Relaxed structures from a DFT study of the reaction La-O + HCl → La-Cl + H-O of one molecule with one La-O bond in amorphous La2Hf2O7

They can include metastable forms, forms that only their symmetry keeps from distorting, and reference structures, such as a clean host or a free molecule. Many lattices were held, and may come from another functional. Learned potentials proposed many of the starting structures, and made any amorphous part.

A cell of the film with the gas or its products, at a minimum along the reaction's path (1 Cl, 1 H, 20 Hf, 20 La and 70 O atoms), relaxed in r2SCAN+rVV10:
112
Lattice="11.8788 0.213 0.0345 0.2146 11.7602 0.1071 0.031 0.102 11.602" pbc="T T T"
O 4.15 0.933 0.266
O 11.27 2.534 0.261
O 9.164 4.993 0.336
O 6.951 8.006 0.315
O 8.305 1.964 0.376
O 1.342 4.621 0.763
O 4.58 9.789 0.898
O 5.197 3.966 1.03
O 1.309 0.76 1.146
Hf 9.604 3.211 1.276
Hf 3.292 5.266 1.414
La 7.024 5.647 1.53
O 2.149 7.024 1.486
O 10.177 10.905 1.454
Hf 3.07 11.158 1.546
Hf 0.893 2.745 1.63
O 4.879 6.836 1.648
Hf 8.284 0.271 1.771
Hf 4.69 2.125 1.806
La 11.667 6.475 1.878
O 9.594 7.896 1.946
O 2.89 3.104 2.1
Hf 5.83 8.561 2.08
O 7.389 10.049 2.22
O 11.149 4.167 2.362
O 6.578 1.378 2.476
O 9.675 1.596 2.607
O 1.835 10.047 2.628
O 8.301 3.89 2.674
O 3.849 0.489 2.873
O 7.209 7.602 3.325
Hf 8.839 9 3.428
O 0.576 2.021 3.509
O 3.208 5.693 3.462
O 4.725 9.307 3.553
La 11.64 11.544 3.583
O 0.519 6.871 3.813
O 4.928 2.865 3.875
Hf 6.999 2.966 3.931
O 6.342 4.946 3.912
La 2.578 8.154 3.923
O 8.723 11.167 3.95
O 10.817 9.361 3.983
La 5.934 11.189 4.278
La 10.526 3.403 4.541
La 2.599 1.718 4.629
Hf 4.427 4.814 4.628
O 6.987 1.406 5.212
Hf 11.161 7.793 5.223
O 10.34 1.184 5.276
O 8.984 8.076 5.294
O 8.245 3.776 5.435
O 10.607 5.727 5.394
O 1.582 11.452 5.462
La 7.395 6.286 5.613
O 4.16 0.269 5.713
O 3.198 3.741 5.755
O 5.013 6.276 5.802
Hf 8.815 11.926 5.887
O 0.957 8.378 5.996
O 3.608 9.062 6.19
O 7.295 10.669 6.398
O 10.161 10.668 6.738
Hf 3.067 10.799 6.795
O 1.6 1.871 7.014
La 11.638 0.567 7.18
O 10.527 3.4 7.199
La 5.672 1.219 7.362
Hf 8.345 3.364 7.445
Hf 10.881 5.467 7.379
O 10.885 7.548 7.37
O 8.296 1.327 7.636
Hf 2.492 3.59 7.609
O 0.955 4.95 7.572
La 8.704 9.094 7.628
O 6.42 3.609 7.739
La 4.211 7.381 7.665
O 8.8 5.404 7.814
O 6.704 7.451 7.815
Hf 0.582 8.62 7.947
O 1.431 10.392 7.994
O 3.598 5.19 8.435
O 4.013 2.493 8.454
O 4.21 11.305 8.471
O 1.979 7.688 8.948
O 10.778 9.501 9.171
O 0.622 0.729 9.485
O 10.943 5.314 9.548
H 10.545 8.614 9.516
O 6.238 1.163 9.639
La 11.297 2.863 9.552
O 8.739 3.312 9.577
O 7.454 9.616 9.604
O 1.749 3.269 9.657
O 10.007 0.629 9.843
La 2.778 1.027 9.829
La 5.154 4.107 9.788
O 4.884 8.409 9.818
O 8.903 7.459 9.902
Hf 6.745 7.682 9.857
Hf 8.94 5.448 9.972
La 1.536 5.531 9.996
Hf 8.194 1.303 10.116
O 6.879 5.673 10.364
La 5.723 10.835 10.549
O 3.61 5.782 11.063
La 3.096 8.334 11.345
O 2.42 10.654 11.253
Cl 11.954 8.435 11.39
La 11.93 11.497 11.362
La 9.012 9.296 11.615
O 7.903 11.47 11.555

A cell of the film after the reaction (1 Cl, 1 H, 20 Hf, 20 La and 70 O atoms), relaxed in r2SCAN+rVV10:
112
Lattice="11.8788 0.213 0.0345 0.2146 11.7602 0.1071 0.031 0.102 11.602" pbc="T T T"
O 11.286 2.537 0.249
O 4.128 0.927 0.259
O 9.138 4.975 0.333
O 6.963 7.996 0.308
O 8.334 1.943 0.36
O 1.345 4.628 0.779
O 4.583 9.784 0.89
O 5.187 3.959 1.019
O 1.287 0.739 1.209
Hf 9.616 3.204 1.274
Hf 3.293 5.26 1.41
O 10.193 10.878 1.443
La 7.02 5.627 1.525
O 2.146 7.037 1.502
Hf 0.892 2.75 1.641
Hf 3.076 11.149 1.557
O 4.884 6.83 1.653
Hf 8.296 0.248 1.75
Hf 4.693 2.113 1.799
La 11.704 6.508 1.923
O 9.641 7.908 1.935
O 2.892 3.09 2.095
Hf 5.85 8.556 2.067
O 7.396 10.05 2.222
O 11.148 4.18 2.363
O 6.59 1.371 2.46
O 9.707 1.571 2.579
O 1.853 10.03 2.64
O 8.302 3.863 2.669
O 3.863 0.48 2.872
O 7.235 7.594 3.309
Hf 8.862 9.002 3.414
O 0.581 2.053 3.533
O 3.198 5.675 3.456
O 4.749 9.305 3.539
La 11.643 11.566 3.558
O 4.932 2.858 3.864
Hf 7.001 2.954 3.93
O 6.346 4.94 3.91
O 0.548 6.942 3.873
La 2.615 8.156 3.936
O 8.736 11.165 3.947
O 10.828 9.392 4.007
La 5.956 11.177 4.277
La 2.617 1.716 4.627
La 10.537 3.421 4.559
Hf 4.429 4.811 4.622
O 6.999 1.396 5.209
O 10.343 1.178 5.272
Hf 11.182 7.858 5.283
O 8.993 8.093 5.3
O 8.251 3.782 5.426
O 10.635 5.778 5.42
O 1.606 11.451 5.464
La 7.385 6.304 5.601
O 4.168 0.262 5.712
O 3.213 3.738 5.757
O 4.997 6.288 5.785
Hf 8.822 11.902 5.9
O 0.922 8.441 6.133
O 3.634 9.046 6.152
O 7.299 10.653 6.397
O 10.154 10.659 6.786
Hf 3.087 10.769 6.786
O 1.572 1.906 6.994
La 11.688 0.572 7.136
O 10.523 3.424 7.189
La 5.676 1.209 7.357
Hf 8.339 3.366 7.433
Hf 10.872 5.496 7.398
O 10.851 7.596 7.469
O 8.279 1.326 7.63
Hf 2.488 3.603 7.606
O 0.948 4.963 7.585
O 6.413 3.602 7.733
La 4.182 7.379 7.667
La 8.704 9.042 7.663
O 8.786 5.406 7.807
O 6.68 7.443 7.812
O 1.48 10.409 8.018
Hf 0.516 8.681 8.087
O 4 2.479 8.434
O 3.597 5.188 8.437
O 4.233 11.288 8.462
O 1.979 7.708 8.963
H 10.495 10.793 9.186
O 10.803 9.859 9.306
O 0.614 0.722 9.494
La 11.3 2.858 9.527
O 8.737 3.3 9.564
O 10.926 5.289 9.556
O 7.445 9.598 9.595
O 6.231 1.176 9.65
O 1.751 3.261 9.652
O 9.99 0.595 9.76
La 2.779 1.003 9.805
La 5.143 4.084 9.785
O 4.868 8.413 9.819
O 8.847 7.429 9.878
Hf 6.719 7.655 9.861
Hf 8.924 5.432 9.969
La 1.52 5.531 10
Hf 8.186 1.299 10.099
O 6.852 5.648 10.365
La 5.74 10.82 10.551
O 3.596 5.793 11.063
Cl 11.912 8.276 11.225
La 3.085 8.328 11.345
O 2.392 10.649 11.271
La 11.95 11.495 11.39
La 9.069 9.241 11.542
O 7.932 11.448 11.528

A cell of the film after the reaction (1 Cl, 1 H, 20 Hf, 20 La and 70 O atoms), relaxed in r2SCAN+rVV10:
112
Lattice="11.8788 0.213 0.0345 0.2146 11.7602 0.1071 0.031 0.102 11.602" pbc="T T T"
O 4.139 0.905 0.241
O 11.237 2.669 0.212
O 9.061 4.951 0.345
O 6.973 7.926 0.294
O 8.29 1.947 0.373
O 1.295 4.629 0.812
O 4.554 9.781 0.878
O 1.327 0.79 0.979
O 5.155 3.949 1.042
Hf 9.592 3.197 1.306
Hf 3.246 5.237 1.435
O 10.17 10.9 1.396
La 6.958 5.611 1.534
O 2.086 7.024 1.542
Hf 2.991 11.156 1.495
Hf 0.865 2.712 1.585
O 4.822 6.846 1.599
Hf 8.255 0.255 1.741
Hf 4.645 2.1 1.8
La 11.65 6.462 1.998
O 9.568 7.88 1.974
O 2.856 3.096 2.087
Hf 5.799 8.545 2.055
O 7.384 10.011 2.174
O 11.119 4.137 2.428
O 6.539 1.342 2.451
O 9.641 1.566 2.599
O 8.221 3.87 2.635
O 1.77 10.077 2.622
O 3.789 0.461 2.843
O 7.161 7.589 3.329
O 0.553 1.9 3.438
O 3.214 5.696 3.479
Hf 8.793 8.971 3.454
O 4.711 9.287 3.53
La 11.557 11.518 3.46
O 4.891 2.826 3.866
Hf 6.967 2.958 3.91
O 6.299 4.925 3.931
O 0.513 6.921 3.929
La 2.547 8.164 3.934
O 8.69 11.152 3.905
O 10.774 9.339 3.984
La 5.901 11.19 4.229
La 2.539 1.633 4.647
La 10.611 3.354 4.634
Hf 4.388 4.76 4.652
O 6.947 1.39 5.179
O 10.345 1.149 5.274
Hf 11.125 7.852 5.321
O 8.93 8.091 5.339
O 8.249 3.737 5.394
O 10.576 5.775 5.443
O 1.656 11.362 5.535
La 7.356 6.285 5.638
O 4.155 0.213 5.705
O 3.118 3.689 5.736
Hf 8.791 11.947 5.828
O 4.993 6.165 5.884
O 3.626 8.918 6.137
O 0.844 8.436 6.154
O 7.261 10.687 6.386
O 10.09 10.612 6.6
Hf 3.134 10.656 6.798
O 1.28 1.995 6.885
La 11.657 0.317 7.165
O 10.427 3.426 7.198
La 5.644 1.159 7.342
Hf 8.284 3.324 7.386
Hf 10.794 5.47 7.418
O 10.771 7.56 7.543
O 8.252 1.292 7.6
Hf 2.371 3.538 7.577
O 0.871 4.947 7.62
La 8.668 9.192 7.625
O 6.353 3.563 7.719
La 4.122 7.287 7.697
O 8.696 5.366 7.822
O 6.693 7.471 7.805
O 1.609 10.282 8.065
Hf 0.519 8.603 8.158
O 3.896 2.398 8.361
O 3.527 5.109 8.435
O 4.278 11.232 8.475
O 1.98 7.612 9.077
O 10.994 9.844 9.191
O 0.608 0.643 9.39
H 9.817 7.508 9.386
La 11.267 2.773 9.474
O 6.18 1.176 9.644
O 8.647 3.254 9.553
O 10.821 5.244 9.567
O 7.456 9.561 9.642
O 1.712 3.184 9.652
La 5.073 4.023 9.734
O 9.973 0.708 9.811
La 2.734 0.964 9.842
Hf 6.686 7.672 9.822
O 4.857 8.349 9.819
O 8.978 7.376 9.875
Hf 8.824 5.235 9.984
La 1.452 5.448 10.036
Hf 8.138 1.276 10.13
O 6.818 5.656 10.312
La 5.681 10.824 10.547
O 3.538 5.73 11.077
La 11.841 11.21 11.058
O 2.367 10.559 11.218
Cl 11.783 8.118 11.251
La 3.062 8.257 11.367
O 7.878 11.444 11.53
La 8.991 9.261 11.661

A cell of the film with the gas or its products, at a minimum along the reaction's path (1 Cl, 1 H, 20 Hf, 20 La and 70 O atoms), relaxed in r2SCAN+rVV10:
112
Lattice="11.8573 -0.4144 -0.0986 -0.4156 11.5964 -0.2173 -0.1021 -0.2218 11.5082" pbc="T T T"
Hf 10.523 7.072 -0.187
O 11.398 8.917 -0.088
O 1.064 1.848 -0.044
Cl 7.526 8.494 -0.023
O 5.302 4.314 0.104
H 5.882 10.917 0.054
O 4.14 1.715 0.325
La 1.106 4.162 0.487
O 2.022 11.089 0.56
La 1.87 8.804 0.858
O 4.566 9.608 0.907
O 8.297 3.564 0.955
La 8.863 -0.133 1.124
O 10.52 1.33 1.406
O 3.133 5.276 1.418
O 5.163 6.926 1.428
La 7.625 5.702 1.517
Hf 4.345 3.339 1.657
O 9.834 6.962 1.703
La 0.459 0.393 1.916
O 10.001 10.25 2.117
O 6.678 10.726 2.23
Hf 5.836 8.717 2.315
La 4.441 -0.044 2.359
O 2.498 2.791 2.454
O 5.475 2.053 2.669
O -0.103 4.146 2.67
O 2.626 7.935 2.941
O 7.715 8.046 2.862
La 9.501 2.752 2.954
O -0.115 8.597 3.001
Hf 9.617 8.608 3.146
O 5.032 4.58 3.211
O 1.836 10.818 3.16
Hf 3.853 6.258 3.256
O 8.781 4.96 3.42
La 11.234 5.869 3.513
O 8.933 0.659 3.779
O 5.498 7.349 3.935
O 5.149 9.836 3.881
Hf 1.304 3.42 3.983
O 2.231 5.226 4.082
O 0.504 1.442 4.175
Hf 1.409 9.074 4.247
Hf 7.026 11.058 4.228
O 4.174 0.595 4.716
O 9.842 7.284 4.693
O 8.8 9.934 4.837
La 5.043 2.825 4.867
Hf 2.219 0.465 5.058
La 7.621 6.198 5.146
O 2.525 2.524 5.392
O 0.251 4.632 5.439
O 3.683 6.632 5.435
O 0.468 10.552 5.438
O 6.759 1.072 5.491
O 0.744 7.523 5.484
O 2.983 9.446 5.487
La 10.656 0.205 5.644
Hf 4.807 8.465 5.643
O 9.945 2.424 5.756
O 6.464 9.916 5.944
O 6.505 4.327 6.085
Hf 1.881 5.934 6.117
O 9.468 5.053 6.828
O 5.937 7.11 6.769
Hf 8.239 9.496 6.911
La 5.132 0.007 6.975
Hf 10.967 3.662 7.038
La 10.722 7.129 6.993
O 8.419 7.54 6.99
O 2.687 0.465 7.056
La 7.864 2.671 7.139
O 2.732 4.438 7.147
O 4.66 2.547 7.474
O 10.271 9.462 7.512
O 9.031 -0.014 7.628
Hf 2.524 2.481 7.576
La 4.789 5.398 7.583
O 4.401 9.331 7.55
O 0.422 2.464 7.681
La 1.971 9.74 7.676
O 2.663 7.043 7.808
O 0.328 5.673 7.917
O 6.615 0.93 8.55
O 9.792 2.945 8.56
O 7.186 9.482 8.655
La 7.708 6.491 8.998
O 0.534 8.357 8.97
O 7.239 3.905 9.235
Hf 8.034 -0.19 9.419
Hf 1.533 6.546 9.37
O 3.322 10.839 9.405
O 0.48 11.201 9.376
O 2.914 2.118 9.486
O 9.807 7.525 9.488
Hf 10.882 9.372 9.503
La 11.138 1.233 9.687
O 5.391 6.456 9.764
La 4.886 9.036 9.802
La 5.316 2.347 9.911
O 9.475 10.713 10.109
O 2.606 4.99 10.171
O 8.66 1.407 10.491
Hf 8.882 3.44 10.549
Hf 2.53 0.482 10.686
O 2.976 7.562 10.662
O 6.215 11.113 10.791
O 10.869 3.333 10.86
O 8.846 5.512 10.904
Hf 4.121 5.844 11.285
O 0.359 6.439 11.284

A cell of the film after the reaction (1 Cl, 1 H, 20 Hf, 20 La and 70 O atoms), relaxed in r2SCAN+rVV10:
112
Lattice="11.8788 0.213 0.0345 0.2146 11.7602 0.1071 0.031 0.102 11.602" pbc="T T T"
O 7.761 11.551 0.148
O 4.062 0.857 0.218
O 11.584 3.241 0.155
O 1.045 7.194 0.227
O 9.236 5.045 0.265
O 7.735 2.69 0.391
O 4.477 9.76 0.944
O 5.198 3.817 0.992
Hf 9.684 3.093 1.087
O 1.556 4.69 1.058
O 1.117 0.715 1.266
Hf 3.558 5.022 1.322
O 4.93 6.753 1.398
La 7.145 5.383 1.484
O 10.123 10.661 1.491
Hf 2.97 11.157 1.495
Hf 0.94 2.804 1.715
O 9.634 7.87 1.74
Hf 4.751 1.939 1.802
La 11.613 6.45 1.815
Hf 5.86 8.469 1.952
Hf 8.537 11.869 2.022
O 2.985 2.944 2.135
O 7.377 9.95 2.273
O 9.758 1.483 2.413
O 11.113 4.13 2.394
O 6.617 1.265 2.503
O 1.876 9.962 2.631
O 8.424 3.752 2.713
O 3.887 0.347 2.846
O 7.306 7.416 3.069
O 3.251 5.786 3.221
Hf 8.915 8.906 3.318
La 11.739 11.529 3.474
O 0.615 2.066 3.611
O 4.882 9.092 3.551
O 0.681 7.033 3.695
O 6.272 4.877 3.798
O 4.932 2.785 3.866
Hf 7.008 2.904 3.933
O 10.849 9.329 3.93
O 8.73 11.055 3.959
La 2.686 8.264 4.138
La 5.969 11.027 4.333
La 10.484 3.399 4.48
Hf 4.322 4.782 4.482
La 2.68 1.66 4.617
O 7.044 1.305 5.147
O 10.381 1.076 5.161
Hf 11.338 7.826 5.192
O 8.986 8.002 5.194
O 10.815 5.774 5.329
O 8.178 3.854 5.397
O 1.694 11.349 5.402
La 7.275 6.283 5.487
O 4.867 6.261 5.63
O 4.266 0.265 5.741
O 3.06 3.784 5.665
Hf 8.884 11.848 5.897
O 1.099 8.288 6.089
O 3.809 9.132 6.167
O 7.351 10.59 6.459
O 10.261 10.517 6.703
Hf 3.168 10.806 6.836
La 11.744 0.503 7.024
O 1.82 1.656 7.081
O 10.547 3.447 7.123
Hf 10.939 5.491 7.326
La 5.774 1.185 7.404
O 8.417 1.422 7.369
Hf 8.37 3.425 7.388
O 10.923 7.608 7.384
La 8.814 8.889 7.526
Hf 2.515 3.56 7.611
O 0.981 4.909 7.609
La 4.009 7.242 7.591
O 6.425 3.554 7.7
O 8.822 5.496 7.718
O 6.572 7.357 7.704
O 1.55 10.357 8.014
Hf 0.543 8.626 8.208
H 6.586 9.962 8.229
O 4.032 2.416 8.447
O 3.668 5.069 8.384
O 4.317 11.277 8.522
O 1.955 7.561 9.016
O 6.987 9.701 9.088
O 0.299 0.639 9.395
Cl 9.467 11.341 9.398
O 8.722 3.417 9.487
O 10.895 5.403 9.482
La 11.228 2.888 9.573
O 1.723 3.156 9.592
La 2.61 0.927 9.653
O 6.224 1.32 9.74
La 5.203 3.981 9.749
Hf 6.56 7.639 9.725
O 4.674 8.212 9.669
O 8.712 7.569 9.754
Hf 8.921 5.525 9.901
O 11.39 9.339 9.87
La 1.411 5.454 10.171
O 6.847 5.713 10.377
Hf 8.057 1.606 10.489
La 5.728 10.926 10.757
O 3.575 5.653 11.028
La 2.986 8.312 11.237
O 2.309 10.663 11.222
O 9.96 1.562 11.262
La 11.817 11.297 11.268
La 9.122 9.216 11.47
O 6.842 8.606 11.576

A cell of the film with the gas or its products, at a minimum along the reaction's path (1 Cl, 1 H, 20 Hf, 20 La and 70 O atoms), relaxed in r2SCAN+rVV10:
112
Lattice="11.8788 0.213 0.0345 0.2146 11.7602 0.1071 0.031 0.102 11.602" pbc="T T T"
H 11.871 4.379 0.085
O 4.086 0.944 0.232
O 11.233 2.619 0.184
O 9.182 4.998 0.33
O 6.958 7.996 0.306
O 8.271 1.981 0.367
O 0.813 4.535 0.442
O 4.553 9.798 0.866
O 1.202 0.686 1.111
O 5.29 3.974 1.105
Hf 9.598 3.197 1.272
O 2.065 6.767 1.301
Hf 3.509 5.321 1.409
O 10.161 10.88 1.385
La 7.11 5.683 1.538
Hf 3.007 11.145 1.505
Hf 0.856 2.624 1.608
O 4.891 6.847 1.558
Hf 8.266 0.255 1.705
Hf 4.648 2.134 1.775
O 2.797 3.258 1.838
O 9.546 7.849 1.944
La 11.611 6.49 1.971
Hf 5.83 8.6 2.044
O 7.366 10.051 2.172
O 6.526 1.363 2.417
O 11.144 4.114 2.416
O 9.688 1.553 2.544
O 8.277 3.879 2.645
O 1.845 9.987 2.608
O 3.757 0.53 2.827
O 7.174 7.619 3.312
Hf 8.817 9 3.424
La 11.582 11.536 3.428
O 0.589 1.927 3.47
O 3.26 5.767 3.454
O 4.724 9.329 3.518
O 4.858 2.885 3.8
Hf 6.96 2.989 3.883
O 6.323 4.958 3.92
O 0.57 6.969 3.861
O 10.796 9.359 3.916
O 8.696 11.166 3.89
La 2.589 8.22 4.049
La 5.938 11.222 4.228
La 10.568 3.365 4.604
Hf 4.41 4.82 4.643
La 2.561 1.658 4.685
O 6.962 1.415 5.137
O 10.367 1.139 5.243
Hf 11.169 7.881 5.262
O 8.973 8.112 5.298
O 8.246 3.763 5.383
O 10.629 5.799 5.376
O 1.697 11.378 5.509
La 7.377 6.33 5.635
O 4.192 0.257 5.697
O 3.148 3.727 5.708
O 5.009 6.263 5.827
Hf 8.799 11.93 5.835
O 0.904 8.507 6.072
O 3.679 8.97 6.145
O 7.273 10.71 6.383
O 10.111 10.605 6.589
Hf 3.174 10.705 6.795
O 1.34 1.99 6.891
La 11.667 0.333 7.142
O 10.465 3.468 7.145
La 5.699 1.18 7.329
Hf 8.314 3.39 7.395
Hf 10.852 5.515 7.361
O 10.874 7.595 7.427
O 0.937 5.006 7.534
O 8.274 1.348 7.569
Hf 2.417 3.566 7.554
O 6.374 3.617 7.661
La 4.206 7.336 7.697
La 8.804 9.116 7.715
O 8.761 5.436 7.784
O 6.688 7.461 7.808
O 1.642 10.34 8.039
Hf 0.559 8.653 8.095
O 3.938 2.421 8.328
O 3.581 5.145 8.379
O 4.314 11.263 8.466
O 2.043 7.712 9.035
O 11.043 9.902 9.11
O 0.622 0.672 9.391
La 11.28 2.805 9.403
O 8.678 3.333 9.533
O 10.921 5.258 9.515
O 6.193 1.243 9.643
O 1.717 3.219 9.58
O 7.442 9.604 9.603
La 5.151 4.031 9.707
O 9.975 0.744 9.773
La 2.759 0.992 9.787
Hf 6.731 7.648 9.84
La 1.548 5.542 9.899
O 8.857 7.436 9.88
O 4.863 8.369 9.853
Hf 8.933 5.431 9.955
Hf 8.155 1.352 10.106
O 6.855 5.644 10.345
La 5.725 10.832 10.524
O 3.609 5.585 11.024
La 11.829 11.262 11.049
Cl 11.812 8.199 11.237
O 2.367 10.598 11.219
La 3.049 8.319 11.322
O 7.911 11.472 11.494
La 9.017 9.233 11.567

A cell of the film after the gas was taken out (20 Hf, 20 La and 70 O atoms), relaxed in r2SCAN+rVV10:
110
Lattice="11.8788 0.213 0.0345 0.2146 11.7602 0.1071 0.031 0.102 11.602" pbc="T T T"
O 11.253 2.567 0.229
O 6.959 8.011 0.24
O 4.104 0.951 0.252
O 8.332 1.931 0.322
O 9.13 4.997 0.321
O 1.341 4.483 0.707
O 4.618 9.84 0.872
O 1.846 6.915 0.992
O 5.116 3.971 1.061
O 1.248 0.699 1.191
Hf 9.585 3.203 1.266
Hf 3.251 5.194 1.293
O 10.194 10.903 1.409
La 6.958 5.614 1.453
O 4.751 6.918 1.483
Hf 3.046 11.147 1.518
Hf 0.858 2.688 1.628
Hf 8.285 0.239 1.709
Hf 4.661 2.095 1.816
La 11.646 6.46 1.83
O 9.734 7.989 1.81
Hf 5.837 8.564 2.003
O 2.859 3.068 2.14
O 7.387 10.053 2.193
O 6.565 1.364 2.439
O 11.129 4.159 2.376
O 9.651 1.59 2.585
O 8.2 3.87 2.586
O 1.885 9.976 2.618
O 3.841 0.453 2.857
O 7.261 7.542 3.17
O 3.141 5.78 3.28
Hf 8.885 8.997 3.338
O 0.543 1.983 3.523
O 4.785 9.249 3.544
La 11.619 11.569 3.468
O 0.524 6.985 3.735
O 4.907 2.836 3.89
Hf 6.976 2.955 3.909
O 6.274 4.939 3.859
O 8.734 11.136 3.926
O 10.816 9.416 4.023
La 2.606 8.228 4.055
La 5.952 11.159 4.247
Hf 4.319 4.835 4.484
La 2.585 1.684 4.628
La 10.582 3.381 4.594
O 7.029 1.381 5.183
Hf 11.216 7.84 5.243
O 8.97 8.048 5.209
O 10.344 1.106 5.264
O 8.245 3.807 5.371
O 10.705 5.764 5.399
La 7.306 6.29 5.508
O 1.627 11.4 5.479
O 3.06 3.826 5.631
O 4.158 0.238 5.708
O 4.878 6.303 5.663
Hf 8.819 11.869 5.891
O 0.961 8.311 6.131
O 3.656 9.05 6.151
O 7.281 10.614 6.342
Hf 3.082 10.751 6.81
O 1.431 1.984 6.869
O 10.1 10.635 6.93
La 11.665 0.503 7.15
O 10.49 3.444 7.168
La 5.673 1.194 7.317
Hf 8.325 3.377 7.386
Hf 10.847 5.523 7.387
O 10.807 7.618 7.444
Hf 2.426 3.619 7.52
O 8.258 1.332 7.604
O 0.918 5.005 7.601
La 4.144 7.332 7.631
La 8.632 8.97 7.567
O 6.39 3.608 7.656
O 8.762 5.412 7.778
O 6.616 7.39 7.755
O 1.453 10.336 8.011
Hf 0.477 8.625 8.22
O 3.951 2.461 8.284
O 3.586 5.169 8.345
O 4.225 11.295 8.473
O 1.95 7.679 9.099
O 0.661 0.737 9.426
La 11.295 2.849 9.506
O 8.705 3.307 9.524
O 7.435 9.584 9.516
O 6.209 1.21 9.626
O 1.761 3.247 9.58
O 10.906 5.306 9.563
O 10.016 0.647 9.724
La 5.132 4.053 9.68
O 4.864 8.407 9.739
La 2.803 1.051 9.809
O 8.82 7.412 9.813
Hf 6.704 7.637 9.822
Hf 8.902 5.412 9.946
O 11.274 9.391 9.905
Hf 8.195 1.297 10.048
La 1.518 5.495 10.013
O 6.828 5.631 10.345
La 5.753 10.827 10.511
O 3.648 5.647 10.959
O 2.413 10.635 11.229
La 11.921 11.369 11.187
La 3.149 8.343 11.289
La 9.117 9.258 11.408
O 7.941 11.435 11.466
